Formula; System; Functional; Remark; Result
aqueous oxidation of the Si-H bond of Si(OSiH3)2(SiH3)-H (a cluster model of silicon's native oxide) by HO2⁻; microsolvated by 3 additional H2O, c(etchant) = 1 mol/L, oxidation in multiple steps; r2SCAN-D4/SMD//B3LYP-D4; "this method missed its lab check; the change with temperature is unreliable"; log10 of the Eyring rate per bond in s⁻¹ (80 °C, 1 mol/L of etchant) 7.6
GeH(GeH3)F-GeH3 + H2O2 reaction in water (Ge–Ge bond oxidation, Ge cluster model); microsolvated by 3 additional H2O, c(etchant) = 1 mol/L, oxidation in multiple steps; PBE0-D3(BJ)/SMD//B3LYP-D4; "this method missed its lab check; the change with temperature is unreliable; ωB97M-V's barriers for Ge and SiGe are far above those from measured etch rates"; log10 of the Eyring rate per bond in s⁻¹ (80 °C, 1 mol/L of etchant) -6.5
aqueous oxidation of the Si-H bond of Si(OSiH3)2(SiH3)-H (a cluster model of silicon's native oxide) by H2O2; microsolvated by 3 additional H2O, c(etchant) = 1 mol/L, oxidation in multiple steps; PBE0-D3(BJ)/SMD//B3LYP-D4; "this method missed its lab check; the change with temperature is unreliable"; log10 of the Eyring rate per bond in s⁻¹ (80 °C, 1 mol/L of etchant) -2.7
aqueous cleavage of the Si-O bond of Si((CH2)3NH2)(OH)2-OSiH3 (a cluster model of a low-k film or a silane's monolayer) by HF; explicit solvation by 3 further H2O, 1 mol dm⁻³ etchant, by an associative mechanism; ωB97M-V/C-PCM//B3LYP-D4; "this method missed its lab check; the change with temperature is unreliable"; log10 of the Eyring rate per bond in s⁻¹ (80 °C, 1 mol/L of etchant) 4.9
aqueous cleavage of the As-O bond of As(OH)2-OAs(OH)2 (a cluster model of the native oxide of a III-V compound of As) by HCl; 3 extra explicit H2O, [preassociated etchant] = 1 M, direct route, no adduct; PBE0-D3(BJ)/SMD//B3LYP-D4; "this method missed its lab check; the change with temperature is unreliable"; log10 of the Eyring rate per bond in s⁻¹ (80 °C, 1 mol/L of preassociated etchant) 4.9
the aqueous cleavage of the Zn-O bond of Zn(OH)(H2O)2-OSn(OH)3 (a cluster model of an oxide of In, Ga, Zn or Sn, such as IGZO or ITO) by acid hydrolysis with H3O⁺; 3 further explicit waters, etchant at 1 mol/L, hydrolysis; PBE0-D3(BJ)/SMD//B3LYP-D4; "this method missed its lab check; the change with temperature is unreliable; a structure keeps a stray imaginary mode; the metal has fewer neighbors than in many solids, so may react far more easily than its film; the metal may hold too few waters; ωB97M-V's barriers on metals are below measured ones; forms with a further bridge, which can be much lower, were left out"; "log10 of the Eyring rate per bond in s⁻¹ (80 °C, 1 mol/L of etchant) 8.0; log10 of the Eyring rate per bond in s⁻¹ (160 °C, 1 mol/L of etchant) 8.5"
aqueous Ga-As scission with HF as the etching species (GaCl2(H2O)-AsH2 cluster for GaAs); extra explicit waters: 3, etchant: 1 M, path: new group binds to the metal first; LC-ωPBE-D3(BJ)/SMD//B3LYP-D4; "this method missed its lab check; the change with temperature is unreliable; the metal has fewer neighbors than in many solids, so may react far more easily than its film; the metal may hold too few waters; ωB97M-V's barriers on metals are below measured ones"; log10 of the Eyring rate per bond in s⁻¹ (80 °C, 1 mol/L of etchant) 6.1
the aqueous cleavage of the Si-O bond of Si(C3H7)(OH)2-OSiH3 (a cluster model of a low-k film or a silane's monolayer) by HF2⁻; 3 further explicit waters, etchant at 1 mol/L, associative path; LC-ωPBE-D3(BJ)/SMD//B3LYP-D4; "this method missed its lab check; the change with temperature is unreliable; a lower path may exist"; log10 of the Eyring rate per bond in s⁻¹ (80 °C, 1 mol/L of etchant) 0.5